Simulation summary

Formula & Space group & Case & Method & Remark & Result \\
\hline
LaRuGe3 & I4mm & (100) surface, 4.4 Å film & r²SCAN & - & density of states within about 0.2 eV of the Fermi level 0.510 states/eV per atom \\
Au2Cu3 & I4/mmm & (110) surface, 8.6 Å film & AM05 & - & density of states within about 0.2 eV of the Fermi level 0.303 states/eV per atom \\
CaLaNi$_4$Ge$_2$(11$\bar{2}$0) slab & P$\bar{6}$m2 & slab thickness = 6.1 Å & r²SCAN+rVV10 & doubtful & density of states within about 0.2 eV of the Fermi level 0.613 states/eV per atom \\
Sr6PtBi2 & P-62m & (10-10) surface, 7.6 Å film & r²SCAN+SOC & - & density of states within about 0.2 eV of the Fermi level 0.638 states/eV per atom \\
FeRhCu$_2$ & I$\bar{4}$m2 & - & r²SCAN & - & density of states within about 0.2 eV of the Fermi level 0.479 states/eV per atom; mean Fermi velocity 4.506 10⁵ m/s; spin polarisation near the Fermi level -38.01 %; largest spin moment on one atom 3.304 μB \\
Hf2VS3Se3 & Cm & - & rVV10 & - & density of states within about 0.2 eV of the Fermi level 0.493 states/eV per atom; spin polarisation near the Fermi level 84.73 %; largest spin moment on one atom 1.160 μB \\
Zr2Ni7 & C2/m & (001) surface, 17.9 Å film & r²SCAN & - & density of states within about 0.2 eV of the Fermi level 0.952 states/eV per atom \\
Fe$_4$CoPt$_2$Ni(110) slab & P4mm & slab thickness = 7.5 Å & HSE06 & - & density of states within about 0.2 eV of the Fermi level 0.262 states/eV per atom; spin polarisation near the Fermi level -41.67 %; largest spin moment on one atom 3.550 μB \\
Ca2RuSi2 & C2/m & (010) surface, 8.5 Å film & optPBE-vdW & - & density of states within about 0.2 eV of the Fermi level 0.484 states/eV per atom \\
MnRh$_2$Ga & Fm$\bar{3}$m & - & LDA & - & density of states within about 0.2 eV of the Fermi level 0.669 states/eV per atom; mean Fermi velocity 2.143 10⁵ m/s; spin polarisation near the Fermi level 85.37 %; largest spin moment on one atom 3.473 μB \\
V3B2 & P4/mbm & (100) surface, 11.4 Å film & LDA & - & density of states within about 0.2 eV of the Fermi level 0.636 states/eV per atom \\
Ta2W & P-3m1 & (10-11) surface, 9.2 Å film & PBEsol & - & density of states within about 0.2 eV of the Fermi level 1.028 states/eV per atom \\
SnZn2Sb2 & I4cm & - & optPBE-vdW & doubtful & density of states within about 0.2 eV of the Fermi level 0.241 states/eV per atom \\
Ba2SrGe6 & Immm & (100) surface, 9.3 Å film & r²SCAN & - & density of states within about 0.2 eV of the Fermi level 0.328 states/eV per atom \\
Sn$_3$AsTe$_2$(110) slab & I4/mmm & slab thickness = 12.1 Å & LDA (VWN) & doubtful & density of states within about 0.2 eV of the Fermi level 0.470 states/eV per atom \\
SrNi2Ga2 & I4/mmm & - & PBEsol & - & density of states within about 0.2 eV of the Fermi level 0.728 states/eV per atom \\
UCoP$_2$(100) slab & P4/nmm & slab thickness = 7.3 Å & optB86b-vdW & - & density of states within about 0.2 eV of the Fermi level 1.583 states/eV per atom; spin polarisation near the Fermi level 44.68 %; largest spin moment on one atom 1.246 μB \\
Pd$_3$Au$_4$Cu & C2/m & - & r²SCAN & - & density of states within about 0.2 eV of the Fermi level 0.346 states/eV per atom \\
CrNbCN(11$\bar{2}$0) slab & R3m & slab thickness = 9.2 Å & HSE06 & - & density of states within about 0.2 eV of the Fermi level 0.125 states/eV per atom; spin polarisation near the Fermi level -4.11 %; largest spin moment on one atom 2.363 μB \\
SrY$_2$S$_3$ & P$\bar{3}$m1 & - & PBEsol & - & density of states within about 0.2 eV of the Fermi level 0.330 states/eV per atom; shear modulus (Hill average) 45.79 GPa; Young's modulus (Hill average) 116.0 GPa; elastic constant C11 138.7 GPa; elastic constant C12 47.30 GPa; elastic constant C13 61.14 GPa \\
Ag$_5$Se$_2$S(100) slab & Imm2 & slab thickness = 6.6 Å & PBEsol & - & density of states within about 0.2 eV of the Fermi level 0.416 states/eV per atom \\
ZrRuIn & - & (010) film, about 12 Å thick ({001} on the underlying tetragonal axes), with Cd for the outermost In & TASK & - & density of states within about 0.2 eV of the Fermi level 0.690 states/eV per atom \\
HfSbSe$_4$ & C2/m & - & optB88-vdW & - & density of states within about 0.2 eV of the Fermi level 0.451 states/eV per atom; shear modulus (Hill average) 15.89 GPa; Young's modulus (Hill average) 40.91 GPa; Poisson's ratio (Hill average) 0.287 \\
B19 WIr(110) slab & - & slab thickness = 10.5 Å & LDA & - & density of states within about 0.2 eV of the Fermi level 0.831 states/eV per atom \\
Y$_2$RhSi$_2$ & - & (100)-oriented slab, roughly 13 angstroms thick, using the ordered phase's crystallographic axes, outermost yttrium atoms replaced by scandium & r²SCAN & - & density of states within about 0.2 eV of the Fermi level 0.621 states/eV per atom \\
V$_2$Pd$_3$(001) slab & Cmcm & slab thickness = 8.7 Å & PBEsol & - & density of states within about 0.2 eV of the Fermi level 1.221 states/eV per atom \\
Mg2PdSn2 & I41/amd & (001) surface, 14.7 Å film & N12 & - & density of states within about 0.2 eV of the Fermi level 0.443 states/eV per atom \\
Ba$_3$Cu$_2$O$_6$(101) slab & I4/mmm & slab thickness = 3.8 Å & PBEsol & - & density of states within about 0.2 eV of the Fermi level 0.875 states/eV per atom \\
Nb$_2$Ru$_6$B(111) slab & Fm$\bar{3}$m & slab thickness = 18.2 Å & PBEsol & - & density of states within about 0.2 eV of the Fermi level 0.921 states/eV per atom \\
Pd$_3$AuIn(100) slab & Cmcm & slab thickness = 6.9 Å & r²SCAN & - & density of states within about 0.2 eV of the Fermi level 0.483 states/eV per atom \\
PdNiAu2Sn6 & P21/c & (010) surface, 6.4 Å film & r²SCAN+rVV10 & - & density of states within about 0.2 eV of the Fermi level 0.392 states/eV per atom \\
Pt5Ag6 & C2/m & (001) surface, 13.3 Å film & r²SCAN & - & density of states within about 0.2 eV of the Fermi level 0.491 states/eV per atom \\